Task: estimate the r²SCAN+rVV10 on rescaled rev-vdW-DF2 geometries result for subsurface interstitial N under the Ir(111) surface (1.7 N atoms/nm², most stable site 2.15 to 4.3 Å deep) (remark: the same calculation in rev-vdW-DF2 missed its lab check on pure metals).
Answer: E_abs = E(host + N) − E(host) − [E(NH3, gas) − 3/2 E(H2, gas)] 3.82 eV and energy with respect to surface-adsorbed N 3.13 eV

Q: What does BEEF-vdW on rescaled rev-vdW-DF2 geometries give for subsurface boron occupying an interstitial position in Al-terminated Al3Ta(110) (1.4 B atoms/nm², lowest-energy site within 2.15 Å below the surface) (remark: the same calculation in rev-vdW-DF2 missed its lab check on pure metals)?
A: The E_abs = E(host + B) − E(host) − [E(BH3, gas) − 3/2 E(H2, gas)] is -0.02 eV and the energy with respect to surface-adsorbed B is -0.78 eV.